Calculated properties

According to r2SCAN+rVV10, a sheet of MoSTe [P3m1] (4 layers) (remark: doubtful) has a density of states N(E) averaged over approximately EF ± 0.2 eV of 0.080 states/eV per atom.

At the PBEsol level, HfTaC₂(110) [P4/mmm, No. 123] (d_slab = 6.8 Å) shows a density of states N(E) averaged over approximately EF ± 0.2 eV of 0.270 states/eV per atom.

According to LDA, the (001) surface of Pt [Fm-3m] (11.7 Å film) has a density of states N(E) averaged over approximately EF ± 0.2 eV of 1.821 states/eV per atom.

According to vdW-DF-cx, Ti₂ZrCN₂(110) [I4mm, No. 107] (d_slab = 8.7 Å) has a density of states N(E) averaged over approximately EF ± 0.2 eV of 0.276 states/eV per atom.

According to revPBE, CsCl-type RuAl has a density of states N(E) averaged over approximately EF ± 0.2 eV of 0.801 states/eV per atom and a ⟨vF⟩ of 5.509 10⁵ m/s.

At the r²SCAN level, a (0001)-oriented slab of Zr₃Al (with a thickness of about 10 Å) shows a density of states N(E) averaged over approximately EF ± 0.2 eV of 1.438 states/eV per atom.

At the r²SCAN level, NbPSe(100) [Immm, No. 71] (d_slab = 3.4 Å) shows a density of states N(E) averaged over approximately EF ± 0.2 eV of 0.792 states/eV per atom.

At the PBE level, Fe₂PtPd [Pmmm, No. 47] shows a density of states N(E) averaged over approximately EF ± 0.2 eV of 0.630 states/eV per atom, a ⟨vF⟩ of 4.579 10⁵ m/s, a near-EF spin polarization of -46.61 % and a highest spin magnetic moment among all atomic sites of 3.030 μ_B.

At the PBE level, PtNiSi₂(100) [Pmn2₁, No. 31] (d_slab = 7.0 Å) shows a density of states N(E) averaged over approximately EF ± 0.2 eV of 0.435 states/eV per atom.

According to revPBE, HfTiN [Cmmm, No. 65] has a density of states N(E) averaged over approximately EF ± 0.2 eV of 0.444 states/eV per atom.

According to LDA, CoFe₂ [Cmmm, No. 65] (remark: doubtful) has a density of states N(E) averaged over approximately EF ± 0.2 eV of 0.568 states/eV per atom.

According to PBE, the (001) surface of PdSe2 [Pa-3] (6.2 Å film) (remark: doubtful) has a density of states N(E) averaged over approximately EF ± 0.2 eV of 0.263 states/eV per atom.